Compound; Theory; Work per unit area to separate the interface into two free surfaces [J/m²]; Minimum distance across the interface d_min [Å]; Interface dipole potential step ΔV [eV]
P-4m2 Ga₂AsP (100) [zincblende (110)] with a Pnma La₂TiO₅ (100) overlayer, lattice match 2; r2SCAN+rVV10; 1.67; 1.88; -2.01
R-3m LaCuO₂ (01-12) with a P-3m1 La₂O₂Se (01-11) overlayer; r2SCAN+rVV10; 0.938; 2.45; 0.590